At the HSE06 level, near-interface Zn_Al in an a-Al2O3/a-InGaZnO4 stack (2.0 Å into the amorphous Al2O3 from interface 2, at a site bonded to 4 O) (remark: one site in one model; a metastable level; involves a charge at which the stack's own anions bond to each other; not converged with the cell's size; this method missed its lab check; includes rebonding) shows a mass-weighted displacement ΔQ between the charge states (+1/0) of 8.4 amu^½ Å.
According to HISS, Be on Zr's site in monoclinic ZrO2 in P21/c (net spin 1 μB at charge -1 and 0 μB at charge -2) (remark: it has rearranged away from the named sites; one charge is never the lowest (negative U)) has a mass-weighted displacement ΔQ between the charge states (-1/-2) of 2.56 amu^½ Å and a largest displacement of an atom between the charge states (-1/-2) of 0.22 Å.
According to HSE06, Sb substituting for Hf (SbHf) in HZO (HfZrO4) in Pc (net spin 0 μB at charge -3 and 1 μB at charge -4, in a metastable form at charge -4) (remark: one charge is never the lowest (negative U); the same atoms are lower as another defect) has a mass-weighted displacement ΔQ between the charge states (-3/-4) of 4.18 amu^½ Å and a largest displacement of an atom between the charge states (-3/-4) of 0.27 Å.
According to HSE06, an O vacancy near an interface of the ZrO2/SiO2/Si(001) stack (0.4 Å into the amorphous SiO2 from interface 3, the second interface of SiO2 with ZrO2, at a site bonded to 1 Si + 2 Zr) (remark: one site in one model; one charge is only metastable; not converged with the cell's size; this method missed its lab check; includes rebonding) has a mass-weighted displacement ΔQ between the charge states (+1/0) of 12.9 amu^½ Å.